{"compound": "Cd₅HgS₆", "space_group": "Pm", "method": "DFT-PBEsol", "ΔEf [eV/atom]": -0.5}
{"compound": "CO2", "system": "(0001) film, about 8 Å thick, with Se for the outermost O", "method": "DFT-PBEsol", "mean nearest-neighbor separation [Å]": 1.430, "geometric thickness (center to center of the outermost atoms) [Å]": 9.257, "nearest-neighbor distance between a substituted site and the rest of the film [Å]": 1.758}
{"compound": "Sn₂Sb₂Se₅", "space_group": "Cm", "method": "WC", "atomic volume [A^3/atom]": 28}
{"compound": "platinum", "system": "thin film exposing the (111) face, thickness of about 9 Å, with substitution of the outermost Pt by Ir", "method": "WC", "density of states N(E) averaged over approximately EF ± 0.2 eV [states/eV per atom]": 1.969}
{"compound": "Ta₃Nb₃AsP₅", "space_group": "Cm", "method": "LAK", "remark": "doubtful: it includes the strain energy of another functional's geometry", "formation energy referenced to the Cm phases of TaNbP₂ and TaNbAs₂ [meV per atom]": 6.890}
{"compound": "GaAl₄As₅ (100)", "space_group": "I4̄", "system": "18.0-Å-thick slab", "method": "hybrid DFT (HSE06)", "calculated direct band gap [eV]": 1.241}
{"compound": "KBa₃", "space_group": "Fm3̄m", "method": "DFT-PBEsol", "density of states N(E) averaged over approximately EF ± 0.4 eV [states/eV per atom]": 1.582, "direction-averaged ωp [eV]": 2.351, "ρ × λ (directional average) [10⁻¹⁶ Ω m²]": 23.96, "ΔE_mix vs. Im3̄m K and Im3̄m Ba [meV per atom]": 126.5}
{"compound": "dibismuth tritelluride", "space_group": "R3̄m", "system": "2D slab, layer count 1", "method": "PBE+D3(BJ)", "mean nearest-neighbor separation [Å]": 3.089, "geometric thickness (center to center of the outermost atoms) [Å]": 7.576, "lattice parameter a [Å]": 4.341}